When the gas-phase dissociation TiCpH2 → TiCpH + H is calculated with CCSD(T)//ωB97X-D3(BJ) (remark: not checked against measurements), the bond dissociation energy at 0 K is 2.53 eV.
When the intermediate in the aqueous cleavage of the Si-C bond of Si(OSiH3)(OH)2-CH3 (a cluster model of a low-k organosilicate) by OH⁻ (3 further explicit waters, etchant at 1 mol/L, associative path; at this point: adduct) is calculated with ωB97M-V/SMD//B3LYP-D4, the Si-C Wiberg bond order (bond to the leaving group) is 0.76, the intrinsic atomic orbital charge on the central Si is 1.76 e and the intrinsic atomic orbital charge on the leaving C is -0.92 e.